crystal  symmetry  case  functional  remark  result
Hf3GaN  Cmcm  neutral Hf vacancy (15-fold site), 30-atom cell  hybrid DFT (HSE06)  -  electronic DOS in a window of about ±0.4 eV centered on the Fermi energy 0.363 states/eV per atom
RhNi3Ge4  Pm, No. 6  -  r²SCAN+rVV10  -  electronic DOS in a window of about ±0.4 eV centered on the Fermi energy 0.302 states/eV per atom
La5Ir2Sn  Fmmm, No. 69  substitutional Pb impurity at the Sn site (Pb_Sn), 1 in 4  hybrid DFT (HSE06)  -  electronic DOS in a window of about ±0.4 eV centered on the Fermi energy 0.787 states/eV per atom
TaWS2Se2  Pm, No. 6  substitutional Br impurity at the Se site (Br_Se) (site 1 of 4), 1 in 8  DFT (LDA)  -  electronic DOS in a window of about ±0.4 eV centered on the Fermi energy 0.365 states/eV per atom
Sc4CuAuAg6  I4mm  -  DFT (r2SCAN)  -  electronic DOS in a window of about ±0.4 eV centered on the Fermi energy 0.356 states/eV per atom; energy of mixing ΔE_mix (reference states: Sc2AuAg3 and Sc2CuAg3, both in space group P4mm) 1.719 meV per atom
RuZn4Cd2  I4/mmm, No. 139  -  r²SCAN+SOC  -  electronic DOS in a window of about ±0.4 eV centered on the Fermi energy 0.356 states/eV per atom
Ti3MoRuCo  P4mm, No. 99  -  hybrid DFT (HSE06)  -  electronic DOS in a window of about ±0.4 eV centered on the Fermi energy 0.506 states/eV per atom
MgHfZn11  P-1  Ga substituting for Zn (next to 10 Zn), 1 in 22  hybrid DFT (HSE06)  -  electronic DOS in a window of about ±0.4 eV centered on the Fermi energy 0.201 states/eV per atom
Hf4ZrS9Te  P3m1  neutral Hf vacancy (site 1 of 4), 45-atom cell  optB88-vdW  -  electronic DOS in a window of about ±0.4 eV centered on the Fermi energy 0.079 states/eV per atom
PdTe2  P-3m1, No. 164  substitutional I impurity at the Te site (I_Te), 16.7% I  r²SCAN+SOC  -  electronic DOS in a window of about ±0.4 eV centered on the Fermi energy 0.530 states/eV per atom
La8As2PNS3  C2/m, No. 12  -  DFT (r2SCAN)  -  electronic DOS in a window of about ±0.4 eV centered on the Fermi energy 0.606 states/eV per atom; energy of mixing ΔE_mix (reference states: La8P3NS3 and La8As3NS3, both in space group R-3m) 1.421 meV per atom
Ni2InBi  P-6m2, No. 187  neutral In-on-Bi antisite defect (In_Bi) (site 1 of 2), 36-atom cell  DFT (r2SCAN)  -  electronic DOS in a window of about ±0.4 eV centered on the Fermi energy 0.617 states/eV per atom
1T-VS2  -  substitutional Ti impurity at the vanadium site (Ti_V), 1 in 9  HSE06+D3(BJ)  -  electronic DOS in a window of about ±0.4 eV centered on the Fermi energy 0.070 states/eV per atom; electron spin polarization in an energy window around E_F 54.83 %; total magnetic moment per cell 8.017 μB; maximum atom-resolved spin moment 1.123 μB
Mg3Y3PdGa2  P31m, No. 157  neutral native Y interstitial (Y_i), 27-atom cell  DFT (PBEsol)  doubtful: a label or description may not fit the structure that was computed  electronic DOS in a window of about ±0.4 eV centered on the Fermi energy 0.570 states/eV per atom
B2 RhAl  Pm-3m, No. 221  -  hybrid DFT (HSE06)  -  electronic DOS in a window of about ±0.4 eV centered on the Fermi energy 0.201 states/eV per atom
W3Mo5  Im-3m  neutral C interstitial, 32-atom cell  DFT (PBEsol)  -  electronic DOS in a window of about ±0.4 eV centered on the Fermi energy 0.615 states/eV per atom
MgZr3Rh4  R-3m, No. 166  neutral Mg-on-Rh antisite defect (Mg_Rh) (14-fold site), 32-atom cell  HISS  -  electronic DOS in a window of about ±0.4 eV centered on the Fermi energy 0.523 states/eV per atom
SrRh2P2  I4/mmm  neutral P interstitial, 25-atom cell  optB86b-vdW  -  electronic DOS in a window of about ±0.4 eV centered on the Fermi energy 0.636 states/eV per atom
V3B2  P4/mbm  Sc substituting for V (12-fold site), 1 in 18  HSE03  -  electronic DOS in a window of about ±0.4 eV centered on the Fermi energy 0.366 states/eV per atom
Rh3CoAl4  P4/mmm, No. 123  -  hybrid DFT (HSE06)  -  electronic DOS in a window of about ±0.4 eV centered on the Fermi energy 0.182 states/eV per atom; electron spin polarization in an energy window around E_F 37.71 %; maximum atom-resolved spin moment 1.239 μB
ScIrRh6  Fm-3m, No. 225  substitutional Lu impurity at the Sc site (Lu_Sc), 1 in 4  r²SCAN+SOC  -  electronic DOS in a window of about ±0.4 eV centered on the Fermi energy 0.882 states/eV per atom
La2SnGe2  P4/mbm, No. 127  -  DFT (r2SCAN)  -  electronic DOS in a window of about ±0.4 eV centered on the Fermi energy 0.440 states/eV per atom
ZrCo5  F-43m, No. 216  -  DFT (r2SCAN)  -  electronic DOS in a window of about ±0.4 eV centered on the Fermi energy 1.038 states/eV per atom; electron spin polarization in an energy window around E_F -62.37 %; maximum atom-resolved spin moment 1.897 μB
CaAg2IrF8  P2/m  neutral H interstitial, 36-atom cell  DFT (PBEsol)  -  electronic DOS in a window of about ±0.4 eV centered on the Fermi energy 0.467 states/eV per atom; electron spin polarization in an energy window around E_F -37.11 %; total magnetic moment per cell 3.043 μB; maximum atom-resolved spin moment 0.582 μB